Computed values

Lu2Au2In (No. 127) (averaged over orientations, single crystal with fully diffuse surfaces) was studied in RPBE + a Boltzmann size-effect model (remark: not checked against measurements; its bulk resistivity comes from a calculation that missed its lab check; the phonons aren't converged; the lattice has imaginary phonons at 295 K in one or more functionals), where its square-wire resistivity at 295 K (5 nm wide) equals 85.2 μΩ cm, its square-wire resistivity at 295 K (10 nm wide) equals 64.4 μΩ cm, its square-wire resistivity at 295 K (20 nm wide) equals 54.1 μΩ cm and its square-wire resistivity at 295 K (50 nm wide) equals 48.2 μΩ cm.
MoB-type tungsten monoboride ((001) top surface, current in that plane and perpendicular to [100], single crystal with fully diffuse surfaces) was studied in r2SCAN + a Boltzmann size-effect model (remark: not checked against measurements; its bulk resistivity comes from a calculation that missed its lab check), where its square-wire resistivity at 295 K (5 nm wide) equals 31.6 μΩ cm, its square-wire resistivity at 295 K (10 nm wide) equals 22.3 μΩ cm and its square-wire resistivity at 295 K (20 nm wide) equals 17.5 μΩ cm.
Ni3Sn4 (No. 12) ((111) top surface, current in that plane and perpendicular to [1-10], single crystal with fully diffuse surfaces) was studied in r2SCAN + a Boltzmann size-effect model (remark: not checked against measurements; its bulk resistivity comes from a calculation that missed its lab check), where its square-wire resistivity at 295 K (5 nm wide) equals 41.9 μΩ cm, its square-wire resistivity at 295 K (10 nm wide) equals 26.6 μΩ cm and its square-wire resistivity at 295 K (20 nm wide) equals 19.0 μΩ cm.
Within r2SCAN + a Boltzmann size-effect model, CaAg2 (Imma) ((011) top surface, current in that plane and perpendicular to [100], single crystal with fully diffuse surfaces) (remark: not checked against measurements; its bulk resistivity comes from a calculation that missed its lab check) is found to have a square-wire resistivity at 295 K (5 nm wide) of 40.8 μΩ cm, a square-wire resistivity at 295 K (10 nm wide) of 25.3 μΩ cm and a square-wire resistivity at 295 K (20 nm wide) of 17.2 μΩ cm.